## SnPd2La2 in P4/mbm, no. 127, (1 0 1) slab, 12.2 Å film
r²SCAN+SOC results
work function: 2.88 eV

## MnHf2B2 in P4/mbm, no. 127
r2SCAN results
density of states within about 0.2 eV of the Fermi level: 0.321 states/eV per atom
shear modulus (Hill average): 167.7 GPa
Young's modulus (Hill average): 399.8 GPa
elastic constant C11: 392.3 GPa
elastic constant C12: 132.3 GPa
elastic constant C13: 119.5 GPa

## Hg2MgSe3 in Imm2, no. 44
r2SCAN results
hole mass (harmonic mean over directions): 0.163 m_e

## SnInCu in F-43m, no. 216, (1 1 0) slab, 13.4 Å film
HSE06 results
calculated band gap: 0.00 eV